* dissociative ionization of gaseous Zn(SiH3) to Zn + SiH3⁺ + 2 e⁻ by electron impact: PBE0-D3(BJ)//ωB97X-D3(BJ) (remark: not checked against measurements) thermochemical threshold energy at 0 K 8.90 eV
* dissociative electron capture by gaseous InH(OH2) to give In(OH2) + H⁻: B2GP-PLYP-D3(BJ)//ωB97X-D3(BJ) (remark: not checked against measurements) thermochemical threshold energy at 0 K 2.00 eV
* gas-phase dissociative electron attachment e⁻ + PH2Ph → PH2 + Ph⁻: CCSD(T)//ωB97X-D3(BJ) (remark: not checked against measurements) thermochemical threshold energy at 0 K 2.39 eV
* dissociative ionization of gas-phase HfF4(OH2) by electron impact to give HfF3(OH2)⁺ + F + 2e⁻: ωB97M-V//ωB97X-D3(BJ) (remark: not checked against measurements) thermochemical threshold energy at 0 K 13.12 eV
* the gas-phase dissociative ionization e⁻ + MoOS → MoO + S⁺ + 2 e⁻: ωB97M-V//ωB97X-D3(BJ) (remark: not checked against measurements) thermochemical threshold energy at 0 K 15.03 eV
* gas-phase ion-pair formation e⁻ + HfEt(NMe2)3 → Hf(NMe2)3⁺ + C2H5⁻ + e⁻: r2SCAN-D4//ωB97X-D3(BJ) (remark: not checked against measurements) thermochemical threshold energy at 0 K 8.63 eV
* dissociative electron capture by gaseous BrF4 to give BrF3 + F⁻: PBE0-D3(BJ)//ωB97X-D3(BJ) (remark: not checked against measurements) thermochemical threshold energy at 0 K -1.97 eV
* the gas-phase ion-pair formation e⁻ + SnH(OH)3 → SnH(OH)2⁺ + OH⁻ + e⁻: PBE0-D3(BJ)//ωB97X-D3(BJ) (remark: not checked against measurements) thermochemical threshold energy at 0 K 9.84 eV
* the gas-phase dissociative ionization e⁻ + InCl2(OCH2CF3) → InCl2⁺ + OCH2CF3 + 2 e⁻: B2GP-PLYP-D3(BJ)//ωB97X-D3(BJ) (remark: not checked against measurements) thermochemical threshold energy at 0 K 11.29 eV
* dissociative electron capture by Ta(SH)5 in the gas phase giving Ta(SH)4 + SH⁻: B2GP-PLYP-D3(BJ)//ωB97X-D3(BJ) (remark: not checked against measurements) thermochemical threshold energy at 0 K 0.51 eV
* gas-phase dissociative ionization e⁻ + GeH3(iPr) → GeH3 + iPr⁺ + 2 e⁻: B2GP-PLYP-D3(BJ)//ωB97X-D3(BJ) (remark: not checked against measurements) thermochemical threshold energy at 0 K 10.36 eV
* the gas-phase dissociative ionization e⁻ + ZrI3 → ZrI2 + I⁺ + 2 e⁻: CCSD(T)//ωB97X-D3(BJ) (remark: not checked against measurements; includes a large, rough spin-orbit shift) thermochemical threshold energy at 0 K 13.97 eV
* gas-phase dissociative ionization e⁻ + ZnCl(StBu) → Zn(StBu) + Cl⁺ + 2 e⁻: r2SCAN-D4//ωB97X-D3(BJ) (remark: not checked against measurements) thermochemical threshold energy at 0 K 17.51 eV
* gas-phase electron-impact dissociative ionization CI + e⁻ → C⁺ + I + 2e⁻: B2GP-PLYP-D3(BJ)//ωB97X-D3(BJ) (remark: not checked against measurements) thermochemical threshold energy at 0 K 13.91 eV
* gas-phase ion-pair formation e⁻ + WMe6 → WMe5⁺ + CH3⁻ + e⁻: r2SCAN-D4//ωB97X-D3(BJ) (remark: not checked against measurements) thermochemical threshold energy at 0 K 7.86 eV
* gas-phase dissociative electron attachment e⁻ + Me2S → SMe + CH3⁻, parent molecule: dimethyl sulfide: B2GP-PLYP-D3(BJ)//ωB97X-D3(BJ) (remark: not checked against measurements) thermochemical threshold energy at 0 K 3.03 eV
* gas-phase dissociative electron attachment e⁻ + Ru(PhEt)(dmbd) → Ru(dmbd)⁻ + PhEt, PhEt: ethylbenzene, dmbd: 2,3-dimethylbutadiene: ωB97M-V//ωB97X-D3(BJ) (remark: not checked against measurements) thermochemical threshold energy at 0 K 2.88 eV
* the gas-phase dissociative ionization e⁻ + Ir(hfac)(cod) → Ir(cod) + hfac⁺ (rearranged) + 2 e⁻, cod: 1,5-cyclooctadiene, hfac: hexafluoroacetylacetonato: ωB97M-V//ωB97X-D3(BJ) (remark: not checked against measurements) thermochemical threshold energy at 0 K 15.44 eV
* dissociative attachment process e + SiFBr → F + SiBr⁻ in the gas phase: PBE0-D3(BJ)//ωB97X-D3(BJ) (remark: not checked against measurements) thermochemical threshold energy at 0 K 4.64 eV
* dissociative ionization of gaseous Zn(NCO) to Zn + NCO⁺ + 2 e⁻ by electron impact: CCSD(T)//ωB97X-D3(BJ) (remark: not checked against measurements) thermochemical threshold energy at 0 K 13.70 eV
* dissociative electron capture by gaseous TaOCl3 to give TaOCl2 + Cl⁻: CCSD(T)//ωB97X-D3(BJ) (remark: not checked against measurements) thermochemical threshold energy at 0 K 1.30 eV
* gas-phase electron-impact dissociative ionization FSO3H + e⁻ → F⁺ + SO2(OH) + 2e⁻, parent molecule: fluorosulfonic acid: ωB97M-V//ωB97X-D3(BJ) (remark: not checked against measurements) thermochemical threshold energy at 0 K 22.00 eV
* the gas-phase dissociative electron attachment e⁻ + ZnBr2 → ZnBr + Br⁻: PBE0-D3(BJ)//ωB97X-D3(BJ) (remark: not checked against measurements) thermochemical threshold energy at 0 K 0.52 eV
* dissociative electron attachment to gas-phase Co(NO) giving NO⁻ and Co: CCSD(T)//ωB97X-D3(BJ) (remark: not checked against measurements; a ground state's spin is unsure; lacks the spin-orbit correction) thermochemical threshold energy at 0 K 1.27 eV
* dissociative attachment process e + GaCl(AsH3) → Cl + Ga(AsH3)⁻ in the gas phase: PBE0-D3(BJ)//ωB97X-D3(BJ) (remark: not checked against measurements) thermochemical threshold energy at 0 K 4.14 eV
* reaction Rh(OH)3(g) + e⁻ → Rh(OH)2(g) + OH⁺(g) + 2e⁻: PBE0-D3(BJ)//ωB97X-D3(BJ) (remark: not checked against measurements) thermochemical threshold energy at 0 K 15.60 eV
* gas-phase dissociative ionization e⁻ + SiMe3(nBu) → SiMe3⁺ + nBu + 2 e⁻: r2SCAN-D4//ωB97X-D3(BJ) (remark: not checked against measurements) thermochemical threshold energy at 0 K 9.75 eV
* reaction NbF5(PH3)(g) + e⁻ → NbF5(g) + PH3⁺(g) + 2e⁻: ωB97M-V//ωB97X-D3(BJ) (remark: not checked against measurements) thermochemical threshold energy at 0 K 10.31 eV
* gas-phase dissociative ionization e⁻ + B(OMe)2 → B(OMe) + OCH3⁺ (rearranged) + 2 e⁻: B2GP-PLYP-D3(BJ)//ωB97X-D3(BJ) (remark: not checked against measurements) thermochemical threshold energy at 0 K 10.86 eV
* the gas-phase ion-pair formation e⁻ + HfCl4(PMe3) → HfCl4⁻ + PMe3⁺ + e⁻: B2GP-PLYP-D3(BJ)//ωB97X-D3(BJ) (remark: not checked against measurements) thermochemical threshold energy at 0 K 7.81 eV
* dissociative ionization of gas-phase BrF2 by electron impact to give BrF⁺ + F + 2e⁻: CCSD(T)//ωB97X-D3(BJ) (remark: not checked against measurements) thermochemical threshold energy at 0 K 12.81 eV
* gas-phase electron-impact dissociative ionization TeCl(NH2) + e⁻ → Cl⁺ + Te(NH2) + 2e⁻: PBE0-D3(BJ)//ωB97X-D3(BJ) (remark: not checked against measurements) thermochemical threshold energy at 0 K 15.76 eV